r2SCAN meta-GGA run on As3Ga5NP (Cm) finished: cell parameter a = 12.64 Å, length of lattice vector b = 3.827 Å, lattice constant c = 9.333 Å
HSE06+D3 run on InSbS (C2/m), sheet, 4 layers finished: conduction-band effective mass = 0.20 m_e
HISS run on Ag3Al4GaSr2 (P-4m2), Ga_i^0 center, 30-atom cell finished: mean density of states in a window of roughly ±0.4 eV centred on EF = 0.329 states/eV per atom
MS0 run on AgAl4Co2 (R-3m), (11-20) facet, 5.6 Å film finished: magnetization M = 0.36 Bohr magnetons per atom
HISS run on AlFe2 (I41/amd), (1 1 0) facet, 3.8 Å film finished: mean density of states in a window of roughly ±0.2 eV centred on EF = 0.253 states/eV per atom, largest local magnetic moment (spin contribution) = 3.192 μB
r²SCAN+SOC run on Fr2NbSeBr5 (I4mm), neutral Fr vacancy, 36-atom cell, from the pure elements (remark: doubtful: it includes the strain energy of another functional's geometry) finished: formation energy = 4.99 eV
PET-OMat-S (machine-learned potential) run on CaNaP (F-43m) finished: formation enthalpy = -0.83 eV atom⁻¹
r2SCAN meta-GGA run on Au3GaInSn (P21/m), v_Au^0 center (next to 3 Au, 3 Ga, 3 In and 1 Sn), 24-atom cell finished: average displacement of first-nearest-neighbor atoms away from the defect site = -0.054 Å, maximum atomic displacement in the host lattice = 0.221 Å
HSE06 hybrid DFT run on Hf2VCN2 (P3m1), (11-20) surface, 7.9 Å film (remark: doubtful: it includes the strain energy of another functional's geometry) finished: surface formation energy = 2.84 J/m2
DFT (PBEsol) run on GaPd2Sr2 (Immm) finished: volume per atom = 23.5 Å^3/atom
DFT (PBEsol) run on InGa2PSb2 (P3m1), Zn substituting for Ga (site 1 of 4), 1 in 12 finished: calculated highest occupied to lowest unoccupied eigenvalue gap = 0.000 eV
rVV10 run on Ca2Pd3AuSi4 (P-4m2), Cd substituting for Au, 1 in 4 (remark: doubtful: it includes the strain energy of another functional's geometry) finished: substitution energy E_sub = 0.83 eV
PBEsol+DMFT run on CoV (P63/mmc) finished: largest long-lived d-shell local moment in the paramagnetic state = 0.559 μB, largest equal-time local magnetic moment of any d shell = 1.983 μB, quasiparticle mass enhancement factor m*/mb = 1.498
r2SCAN meta-GGA run on actinium oxybromide (AcOBr) (P4/nmm), (1 0 1) facet, 11.1 Å film finished: calculated bandgap = 3.61 eV
N12 run on osmium ditelluride (OsTe2) (Pnnm), (0 1 0) facet, 9.6 Å film finished: electron work function = 4.39 eV
HISS run on CSi8Sn (R3m) (remark: doubtful) finished: mean density of states in a window of roughly ±0.2 eV centred on EF = 0.091 states/eV per atom
DFT-LDA run on CNb2Sb (R-3m) finished: mean density of states in a window of roughly ±0.4 eV centred on EF = 0.641 states/eV per atom
MS-B86bl run on L-FMg2N, (0 0 1) facet, 10.0 Å film finished: surface formation energy = 0.81 J/m2
r2SCAN meta-GGA run on trirutile Cr2O6Te, (0 0 1) facet, 9.1 Å film finished: electron affinity = 5.78 eV
optB88-vdW run on AgPd2Ti2 (P4/mbm), (1 0 0) facet, 3.7 Å film finished: electron work function = 4.40 eV
r2SCAN meta-GGA run on Al5Ir (I4/mcm), H_i^0 center, 24-atom cell finished: maximum atomic displacement in the host lattice = 0.185 Å
r2SCAN meta-GGA run on Sc6FeZn5 (C2/m) finished: mean density of states in a window of roughly ±0.4 eV centred on EF = 0.615 states/eV per atom
r2SCAN meta-GGA run on paratellurite (tellurium(IV) oxide), Cu_Te center, 1 in 16 finished: total spin magnetic moment of the cell = 0.980 μB, largest local magnetic moment (spin contribution) = 0.155 μB
HISS+SOC run on AgF4Pd (P21/c), (0 0 1) facet, 11.2 Å film (remark: doubtful: it includes the strain energy of another functional's geometry) finished: surface formation energy = 0.20 J/m2